Simulation summary

* TlCuSe (P4/nmm): rev-vdW-DF2 formation energy -0.21 eV per atom [experimental value: formation enthalpy -80.5 kJ/mol, or -0.278 eV/atom (298 K, EMF)]
* Ca₃SeC₃ (P6̄m2), (112̄0) slab, 6.1-Å-thick slab: MACE-MPA-0 (machine-learned potential) surface energy 0.82 J/m²
* Cu2CdSiS4 (Pmn21), Co substituting for Cd, 1 in 4: GGA-PBEsol net spin moment of the cell 3 μB, largest spin moment on one atom 2.019 μB
* Gd₂Mo₃O₁₂ (P4̄2₁m), O-site Cl (Cl_O) (site 3 of 4), 1 of 24 replaced: r²SCAN net spin moment of the cell 29 μB, largest spin moment on one atom 6.757 μB
* LaRhGa (P4/nmm), neutral H interstitial, 24-atom cell, from the pure elements: r²SCAN formation energy -0.74 eV
* Mn₂Ga₂Ge (P3̄m1), neutral antisite Ge on the Mn sublattice (Ge_Mn), 30-atom supercell: PBEsol+DMFT largest lasting moment of a d shell in the paramagnet 2.332 μB, largest instantaneous moment of a d shell 2.845 μB
* AcCuTeO₆ (P312), neutral O vacancy defect (Vac_O), 27-atom supercell: HISS calculated widest gap near the Fermi level 3.103 eV, calculated gap between filled and empty levels 3.103 eV, net spin moment of the cell 4 μB, largest spin moment on one atom 1.160 μB
* NaCl-type SrO, Sr-site Pb (Pb_Sr), 1 of 16 replaced: MACE-MPA-0 (machine-learned potential) substitution energy 3.26 eV
* FeAlSi (I4mm), neutral antisite Fe on the Al sublattice (Fe_Al), 27-atom supercell: GGA-PBEsol density of states within about 0.4 eV of the Fermi level 0.358 states/eV per atom, spin polarisation near the Fermi level -9.54 %, net spin moment of the cell 8.868 μB, largest spin moment on one atom 1.755 μB
* Pu₄Bi₃Sb (Pm3̄m): PET-OMat-S (machine-learned potential) transverse speed of sound in a polycrystal 1.573 km/s, elastic Debye temperature 163.2 K
* Mo2Rh5Co (Amm2): r²SCAN density of states within about 0.4 eV of the Fermi level 0.671 states/eV per atom, spin polarisation near the Fermi level 1.15 %, largest spin moment on one atom 1.642 μB
* YScCr₂O₈ (I4̄m2), (100) slab, 3.5-Å-thick slab: r²SCAN density of states within about 0.2 eV of the Fermi level 0.317 states/eV per atom, spin polarisation near the Fermi level 100 %, largest spin moment on one atom 0.898 μB
* Ca₂CdSi (Fm3̄m): PET-OMat-S (machine-learned potential) volume 25.5 Å³ per atom
* antiperovskite Ca₃TlN, neutral N vacancy defect (Vac_N), 40-atom supercell: MVS density of states within about 0.4 eV of the Fermi level 0.602 states/eV per atom
* VCrIr₆ (P6̄m2), neutral antisite vanadium on the Ir sublattice (site 1 of 2), 24-atom supercell: r²SCAN mean outward shift of the defect site's first shell of neighbours -0.017 Å, largest shift of a host atom 0.050 Å
* Ta₄Nb₄CN₃ (P3m1), neutral N vacancy defect (Vac_N) (site 1 of 3), 48-atom supercell: BEEF-vdW density of states within about 0.4 eV of the Fermi level 0.487 states/eV per atom